Computed values

P-for-N substitution at the (10-10) 180° domain wall of wurtzite-structure AlN, zigzag inversion domain boundary (IDB*), charge state q = 0, one defect per 185 Å² of wall / HSE06 on r2SCAN+rVV10 geometries (remark: not checked against measurements) / defect binding energy at the domain wall, where positive values favour binding 0.039 eV / defect energy offset between the two domains, magnitude 0.000 eV
otherwise clean InP(110), reaction AsH3(g) + CH3* → AsH2* + CH4(g) (exchange with a surface group; the molecule's H atom bonds to the surface group's C atom, and the rest of the molecule stays on the surface) at a surface In atom, a neighbouring P bears H, 1.47 nm² cell / transition-state theory on HSE06-D3(BJ)//r2SCAN+rVV10 (remark: not checked against measurements) / log10 r (r in s⁻¹ per free site), from the gas phase at 1 Torr and 400 °C 1.1 / log10 r (r in s⁻¹ per free site), from the gas phase at 1 Torr and 550 °C 1.3 / log10 r (r in s⁻¹ per free site), from the gas phase at 1 Torr and 700 °C 1.4 / log₁₀ of the first-order rate constant for reaction from the adsorbed state, in s⁻¹, at 400 °C 5.2 / log₁₀ of the first-order rate constant for reaction from the adsorbed state, in s⁻¹, at 550 °C 6.4 / log₁₀ of the first-order rate constant for reaction from the adsorbed state, in s⁻¹, at 700 °C 7.2
Pca2₁ HfO2 with 12.5% Sc on cation sites, compensated by vacancies on 3.12% of O sites, Hf28Sc4O62 SQS supercell, one configuration, matched to the polar phase's (001) plane at -2% biaxial strain, own lowest-energy orientation / r2SCAN+rVV10 / effective number of nearest neighbors of Sc 6.0 / mean bond distance of Sc to its bonded neighbours 2.120 angstrom / effective number of nearest neighbors of Hf 6.6 / mean bond distance of Hf to its bonded neighbours 2.121 angstrom / effective number of nearest neighbors of O 3.4 / mean bond distance of O to its bonded neighbours 2.120 angstrom
B-O bond-breaking reaction in wet etching of borosilicate glass (modeled as a B(OH)2-OSi(OH)3 cluster) by aqueous H3PO4, with 1 more explicit water and 1 M etchant, adduct-forming associative path / PBE0-D3(BJ)/SMD//B3LYP-D4 (remark: this method missed its lab check; the change with temperature is unreliable) / common logarithm of the transition-state theory (TST) rate per bond per second in 1 molar etchant at 80 °C 4.7 / common logarithm of the transition-state theory (TST) rate per bond per second in 1 molar etchant at 160 °C 4.2
Si (elemental silicon), substitutional tellurium neighboring substitutional gallium, most stable geometry for each charge state / r²SCAN / P_min (q = 0), lowest principal value of the elastic dipole tensor P_ij (P > 0 for expansion) 5.8 eV / second-largest principal component of the elastic dipole tensor for charge state 0 (positive if the defect expands the lattice) 10.0 eV / P_1 in the 0 charge state (elastic dipole principal values ordered P_1 ≥ P_2 ≥ P_3, positive for dilatation of the crystal) 10.0 eV
oxidative attack of HO2⁻ on the Si–Si bond of the Si(SiH3)(OH)2–SiH3 cluster model of Si in water, stepwise oxidation mechanism, 6 additional explicit waters, etchant concentration 1 mol/L / PBE0-D3(BJ)/SMD//B3LYP-D4 (remark: this method missed its lab check) / Gibbs free energy barrier at 25 °C (largest rise from the reactants or any preceding minimum) 43.5 kJ/mol / common logarithm of the transition-state theory (TST) rate per bond per second in 1 molar etchant at 25 °C 5.2
monoclinic hafnium dioxide (space group P2_1/c), lithium in an interstitial position neighboring a magnesium dopant on a hafnium site, charge -1, atom: O with 1 Li at 2.02 Å, 2 Hf at 2.03 to 2.11 Å and 1 Mg at 2.17 Å, 2.0 Å from the defect / HSE06 ΔSCF on r2SCAN geometries (remark: such values missed their lab check) / O 1s binding energy shift with respect to the corresponding site in the pristine bulk -0.64 eV / O 1s BE shift referenced to the mean over O sites in the pristine host -0.90 eV
3C-SiC (F-43m) with S on 3.12% of the Si sites (1.5×10²¹ cm⁻³), periodic array of neutral dopants, at the undoped r2SCAN lattice, site symmetry 3m, no spin-orbit coupling / HSE06 on r2SCAN geometries (remark: not checked against measurements; other states lie between the host-like edges) / calculated doping-induced band gap change between the host-like band edges 0.131 eV / calculated bandgap from the top of the filled bands to the bottom of the empty bands in the doped cell, on the sampled k-mesh 0.766 eV
interstitial gallium near the interface between amorphous HfO2 and the underlying amorphous InGaZn4O7, 5.0 Å into the amorphous HfO2 from interface 1, bonded to 6 O at charge +3, Fermi level at the VBM of amorphous InGaZn4O7, against α-Ga / HISS (remark: one site in one model; a hybrid's energy for a metal is a doubtful reference; not checked against measurements) / E_form(q = +3) -9.87 eV
hydroxylated α-Al2O3(0001) (15.3 bridging OH/nm²), band of the Al-O stretch of OH bonded to two Al (mixed with the bend of OH bonded to two Al; one mode per cell) at the reacting site after the step O-H* + SiPh(OMe)3 → O-SiPh(OMe)2* + MeOH, slab model with a cell area of 1.4 nm² / GGA-PBEsol (remark: not checked against measurements; the product may have lower forms; less sure, as it couples to atoms that were held) / I_IR per cell (E ⊥ surface) 4.3 km/mol
ZrSiO4 (space group I41/amd), La on Zr's site next to interstitial H, charge +1, spin 1/2, about C1 symmetry, nucleus: Zr with 8 O at 2.06 to 2.30 Å, 2.22 Å from the atom with the most spin / r2SCAN on HSE06 geometries (remark: this charge is never the stable one; the isotropic part lacks core polarization; in a test radical the isotropic part was over 25% off the all-electron value) / ⁹¹Zr dipolar hyperfine term T (A∥ = a_iso + 2T) 0.50 MHz
clean GaN(10-10) surface, surface Ga atom (bonded to 3 N, and to Ru of the adsorbate; 0.3 Å above the adsorbate-free surface's top heavy atom) beside intact adsorbed RuCp2, areal coverage of 1.01 per square nanometer / PBEsol ΔSCF on r2SCAN+rVV10 geometries (remark: its lab check passed, but had no case like this; partly dissociated, with a bond stretched by over 18%) / E_B(Ga 2p3/2) − E_B(substrate Ga 2p3/2) -0.24 eV